Computed values

Crystal  Symmetry  System  Method  Remark  Result
w-AlN  -  Ti–Ca defect pair (TiAl–CaAl), charge -1, spin 1/2, about Cs symmetry, nucleus: N with 3 Al at 1.86 to 1.87 Å and 1 Ti at 2.05 Å, 2.05 Å from the atom with the most spin  DD-PBE0 on HSE06 geometries  -  isotropic hyperfine parameter A$_{iso}$ of ¹⁴N -2.92 MHz; dipolar hyperfine coupling T of ¹⁴N (A∥ = A$_{iso}$ + 2T) 1.28 MHz; site spin magnetisation (Voronoi-cell integration) 0.029 electrons
BN  F-43m  Cu on B's site, charge 0, spin 1, about C2v symmetry, nucleus: N with 4 B at 1.55 to 1.57 Å, 4.02 Å from the atom with the most spin, mean of 4 alike  PBEsol on HSE06 geometries  -  isotropic hyperfine parameter A$_{iso}$ of ¹⁴N 2.03 MHz; dipolar hyperfine coupling T of ¹⁴N (A∥ = A$_{iso}$ + 2T) 0.91 MHz; quadrupolar coupling constant C$_Q$ for nitrogen-14 -0.14 MHz; site spin magnetisation (Voronoi-cell integration) 0.028 electrons
wurtzite GaN  -  Zn–Mg defect pair (ZnGa–MgGa), charge 0, spin 1, about Cs symmetry, nucleus: N with 2 Ga at 1.92 Å, 1 Zn at 2.08 Å and 1 Mg at 2.09 Å, with the most spin  PBEsol on HSE06 geometries  probably depends on the cell's size; not a gapped ground state in this method  isotropic hyperfine parameter A$_{iso}$ of ¹⁴N 4.92 MHz; dipolar hyperfine coupling T of ¹⁴N (A∥ = A$_{iso}$ + 2T) 7.37 MHz; quadrupolar coupling constant C$_Q$ for nitrogen-14 1.49 MHz; site spin magnetisation (Voronoi-cell integration) 0.377 electrons